{"formula": "MoRuIrO₆", "sg": "P3m1", "xc": "HSE", "atomic volume [A^3/atom]": 9.5}
{"formula": "HgInNO", "sg": "Pmc2₁", "xc": "HSE", "atomic volume [A^3/atom]": 16.7}
{"formula": "InAlNSb", "sg": "R3m", "xc": "HISS", "atomic volume [A^3/atom]": 19.6}
{"formula": "Al₄GaNAs₄", "sg": "I-4", "xc": "HSE", "atomic volume [A^3/atom]": 19.6}